Computed values

Crystal	Space group	System	Method	Remark	Result
Bi<sub>2</sub>CaSe<sub>4</sub>	R-3m	-	r2SCAN+rVV10	-	binding energy of a hydrogen-like donor 5.0 meV; orbital radius of a hydrogen-like donor 49.9 Å; static permittivity that screens a point charge 29.6
Sc4ZrN5	Immm	interstitial P	r²SCAN	-	change of the cell's net moment with one P atom added 0.00 μB
PRhS	P2<sub>1</sub>3	-	r2SCAN+rVV10	-	net moment 0.0 μB per atom
HfTaV<sub>4</sub> (110)	F-43m	-	r²SCAN	-	surface energy 2.4 J/m²
antimony thiophosphate (SbPS<sub>4</sub>)	P-1	(013) surface	r2SCAN+rVV10	-	surface energy 0.1 J/m²
Mg4HgS5	R3m	-	HSE	-	theoretical least direct gap 2.28 eV
AsCa<sub>3</sub>P<sub>2</sub> (11-22)	P-62m	-	r²SCAN	may be polar	surface energy 0.9 J/m²
ZnErRbSe3	No. 63	copper dopant on a zinc site	the study of a defect (r2SCAN+rVV10, against HSE06's band edges, with one trapped carrier's self-interaction removed)	-	defect's formation energy in mid-gap, under the growth that favours it -0.55 eV